Calculated properties

At the DFT (r2SCAN) level, Mg2Rh5CuSi2 in P4/mbm, no. 127 shows an unscreened intraband plasma energy of 3.38 eV, a lowest of the three principal unscreened plasma energies of 2.62 eV, an energy of the lowest plasmon mode of 19.35 eV, a −ε′/ε″ (633 nm) of 0.16, a solar absorptance αs (opaque) of 42 % and a visible light transmittance of a 10 nm film of 31 %.
According to DFT (r2SCAN), Ca2IrGa3 in R-3m has an imaginary part of the interband dielectric function at 3 eV of 9.9 and an imaginary part of the interband dielectric function at 5 eV of 6.5.